Calculations on tetragonal perovskite SrZrO₃ (uniaxially strained by +0.8% along [001]) with BLYP yield an energy relative to the unstrained cell of 0.762 meV/atom and a uniaxial stress, positive in tension of 2.052 GPa.